When Pb2Y2O7 (Fd-3m, No. 227) is calculated with r2SCAN, the cell volume per atom is 13.8 Å³/atom.
We ran r2SCAN on TmPd6Bi (Fm-3m) and found that its cell volume per atom is 16.9 Å³/atom.
We ran r2SCAN on ZrTa2N (Cmmm, No. 65) and found that its cell volume per atom is 15.8 Å³/atom.
When Cd2TeSe (P-4m2) is calculated with r2SCAN+rVV10, the cell volume per atom is 31.4 Å³/atom.